formula & space group & case & theory & result \\
\hline
In$_{2}$AlGaO$_{6}$ & R3 & - & RPBE & orientationally averaged effective hole mass (harmonic average) 1.749 mₑ \\
SnSi3 & Pmma & +4.5% uniaxial strain along [010], other dimensions held & DFT-PBE & mean nearest-neighbor separation 2.465 Å; smallest first-neighbour distance of silicon 2.412 Å; maximum distance from Si to its first-shell neighbors 2.625 Å \\